Calculated properties

DFT-r2SCAN run on Ba2 S4 Th1 in Pbam, no. 55 finished: magnetic moment per atom = 0.0 μB/atom
DFT-r2SCAN run on Hf4 N3 Zn1 in P63/mmc, no. 194 finished: magnetic moment per atom = 0.0 μB/atom
DFT-r2SCAN run on TaAlB in Cmcm finished: magnetic moment per atom = 0.0 μB/atom
DFT-r2SCAN run on Cd6 Sb12 Sr11 in C2/m, no. 12 finished: magnetic moment per atom = 0.0 μB/atom